Simulation summary

Q: What does PBEsol give for ordered Ge₀.₆₂₅Si₀.₃₇₅ (P3m1, trigonal) (-2.4% uniaxial strain along [0001])?
A: The lowest optical phonon at the zone centre (negative if imaginary) is 47.72 cm⁻¹.

Task: estimate the SevenNet-0 (machine-learned potential) result for Sb₄Si₃ (Fd3̄m, cubic).
Answer: lowest optical phonon at the zone centre (negative if imaginary) -91.50 cm⁻¹